{"formula": "diamond cubic Si", "sg": "Fd-3m, #227", "case": "Nb_{i}, charge +1, spin 1, about C3v symmetry, nucleus: Si with 4 Si at 2.33 to 2.46 Å and 1 Nb at 2.44 Å, 2.44 Å from the atom with the most spin", "xc": "DD-PBE0 on HSE06 geometries", "remark": "sensitive to the k-mesh; rough, as it's sensitive to the k-mesh; the isotropic part lacks core polarization", "isotropic hyperfine interaction with the ²⁹Si nucleus [MHz]": 9.46, "b(²⁹Si) (A∥ = a + 2b) [MHz]": 0.20}